Calculated properties

| Crystal | Symmetry | System | Method | Remark | Surface energy γ [J m⁻²] |
|---|---|---|---|---|---|
| Co2GeSi | P21 | (100) surface, 4.5 Å film | DFT-LDA | doubtful: it includes the strain energy of another functional's geometry | 1.9 |
| In3P2As (11-20) | P3m1 | film 6.4 angstroms in thickness | DFT (PBE) | - | 0.6 |
| Na6ZnGe2 (sodium zinc germanide) | C2/m | (010) surface plane, film 10.4 angstroms in thickness | r2SCAN+D3(BJ) | doubtful: it includes the strain energy of another functional's geometry | 0.6 |
| ordered W0.5Mo0.5 (010) | Cmmm | film 11.3 angstroms in thickness | DFT (PBE) | - | 3.0 |
| vanadium(II) fluoride (001) | P42/mnm | film 4.9 angstroms in thickness | PBE+U | doubtful: it includes the strain energy of another functional's geometry | 1.1 |
| ordered Mg0.5Cd0.5Te (11-20) | P3m1 | film 9.1 angstroms in thickness | PET-OMat-S (machine-learned potential) | - | 0.2 |
| Hg2ZnTe3 | Imm2 | (010) surface, 20.6 Å film | PBEsol+D3 | - | 0.4 |
| MgTaNbO6 | P42nm | (100) surface, 9.5 Å film | DFT (PBE) | - | 0.9 |
| VNbO4 (vanadium niobium oxide) | P-421m | (100) surface plane, film 4.7 angstroms in thickness | DFT (PBEsol) | - | 1.1 |
| gamma-triphosphorus pentanitride (100) | Imm2 | film 3.9 angstroms in thickness | PET-OMat-S (machine-learned potential) | - | 2.3 |
| α-germanium monotelluride (11-20) | R3m | film 16.9 angstroms in thickness | SCAN | doubtful: it includes the strain energy of another functional's geometry | 0.4 |
| MnFeB2 (manganese iron boride) | Pmn21 | (100) surface plane, film 4.4 angstroms in thickness | DFT (PBEsol) | - | 3.6 |
| perovskite lanthanum titanium trioxide (001) | Pnma | film 8.3 angstroms in thickness | DFT (PBEsol) | - | 1.3 |
| dimolybdenum carbide (001) | Pbcn | film 7.8 angstroms in thickness | DFT (PBEsol) | - | 3.6 |
| vacancy-ordered double perovskite rubidium hexabromostannate (111) | - | film 19.1 angstroms in thickness | PET-OMAD-S (machine-learned potential) | - | 0.0 |
| Fe-Ni compound Fe2Ni3 | C2/m | (100) surface plane, film 3.6 angstroms in thickness | DFT (PBE) | - | 2.2 |